* Cs₂PdTe₂ (Pbam), Au_Pd defect, 1/8 substitution: r²SCAN+SOC (remark: doubtful: it includes the strain energy of another functional's geometry) substitution energy 0.8 eV
* ErPd2Si2 (I4/mmm), Ca substituting for Er, 1 in 5: BEEF-vdW (remark: doubtful: it includes the strain energy of another functional's geometry) substitution energy 0.2 eV
* Ga₄NP₂As (Cm), O_P defect (site 2 of 2), 1/8 substitution: r²SCAN+rVV10 substitution energy -1.1 eV
* MgCd7Te8 (Cm), As substituting for Te (site 3 of 8), 1 in 24: r²SCAN+D4+SOC (remark: doubtful: it includes the strain energy of another functional's geometry) substitution energy 1.5 eV
* RbSn₂Cl₅ (Fmmm), Sb_Sn defect, 1/8 substitution: r²SCAN substitution energy 1.6 eV
* A15 Cr₃Ge, Ga_Ge defect, 1/8 substitution: PET-OMAD-S (machine-learned potential) substitution energy 0.3 eV
* MgTaRuIr (F-43m), Li_Mg defect, 1/8 substitution: rev-vdW-DF2 (remark: doubtful: it includes the strain energy of another functional's geometry) substitution energy 0.4 eV
* Al7N2As5 (Cm), Se substituting for As (site 3 of 3), 1 in 10: vdW-DF-cx (remark: doubtful: it includes the strain energy of another functional's geometry) substitution energy -0.5 eV
* WRh₃ (P6₃/mmc), Na_W defect, 1/6 substitution: PET-OMat-S (machine-learned potential) substitution energy 2.1 eV
* Rh₂NiInB (P2/m), Se_B defect, 1/6 substitution: PBEsol substitution energy 2.6 eV
* AlB2-type zirconium diboride (P6/mmm), P_B defect, 1/16 substitution: HSE06 substitution energy 2.3 eV
* FeSeS (P2₁/c), P_S defect, 1/8 substitution: r²SCAN+rVV10 (remark: doubtful: it includes the strain energy of another functional's geometry) substitution energy 0.5 eV
* Al₂PAs (P-6m2), Si_As defect, 1/9 substitution: PBEsol substitution energy 1.2 eV
* YScInN3 (Pmmn), Ge substituting for In, 1 in 8: r²SCAN+rVV10 substitution energy 1.9 eV
* Hf₂ZrSiC₄ (P3m1), Al_Si defect, 1/4 substitution: r²SCAN+D3(BJ)-ATM substitution energy 0.3 eV
* Mg₄AuSn (R-3m), Mn_Mg defect (10-fold site), 1/16 substitution: PBEsol substitution energy 1.5 eV
* cinnabar-type mercuric selenide, Mo_Hg defect, 1/12 substitution: r²SCAN+rVV10 (remark: doubtful) substitution energy 1.2 eV
* WIrRh₂ (Amm2), Nb_W defect (site 2 of 2), 1/8 substitution: r²SCAN+SOC substitution energy -1.3 eV
* TaPd₆Bi (P4/mmm), Pt_Pd defect (next to 8 Pd and 4 Ta), 1/24 substitution: PET-OMAD-S (machine-learned potential) substitution energy -0.3 eV
* BaPd4B (Pnma), Au substituting for Pd (11-fold site), 1 in 16: r²SCAN+SOC (remark: doubtful: it includes the strain energy of another functional's geometry) substitution energy 0.1 eV
* MnGaGe (P4/nmm), Sb_Ge defect, 1/8 substitution: MACE-MPA-0 (machine-learned potential) substitution energy 0.5 eV
* Ti₅C₄N (R-3m), Cl_C defect (site 2 of 2), 1/16 substitution: PBEsol substitution energy 0.9 eV
* InAt3 (C2/m), Mg substituting for In, 1 in 8: rVV10 substitution energy -0.8 eV
* Cu3Au-type Ni₃Sn, W_Sn defect, 1/8 substitution: r²SCAN+rVV10 (remark: doubtful) substitution energy 0.2 eV
* Cu3PSe4 (Pmn21), Si substituting for P, 1 in 4: PBEsol substitution energy -1.2 eV
* post-titanite CaGe₂O₅, Fe_Ge defect (6-fold site), 1/8 substitution: r²SCAN (remark: doubtful) substitution energy 1.7 eV
* magnesium aluminum oxide (MgAl₂O₄) (Cmcm), Te_Al defect, 1/12 substitution: MS2 (remark: doubtful: it includes the strain energy of another functional's geometry) substitution energy 9.8 eV
* tetragonal PTO, Re_Pb defect, 1/8 substitution: PBEsol substitution energy 4.1 eV
* mercuric telluride (HgTe) (P3₂21), Al_Hg defect, 1/12 substitution: WC (remark: doubtful: it includes the strain energy of another functional's geometry) substitution energy -0.2 eV
* Zr₃Ti₂N₅ (C2/m), Hf_Zr defect (site 1 of 2), 1/15 substitution: MACE-MPA-0 (machine-learned potential) substitution energy -0.3 eV
* Sc₂GeSe₄ (R3m), S_Se defect (site 1 of 4), 1/16 substitution: MS-PBEl (remark: doubtful: it includes the strain energy of another functional's geometry) substitution energy 0.1 eV
* Pd4Zn2SnGe (P4/mmm), Li substituting for Zn (8-fold site), 1 in 8: HSE06 substitution energy -0.8 eV